Simulation summary

tetragonal YCo2SiP [I4mm] by r²SCAN => net spin moment 0.3 μB/atom
antiperovskite Co3InN by LDA => net spin moment 0.4 μB/atom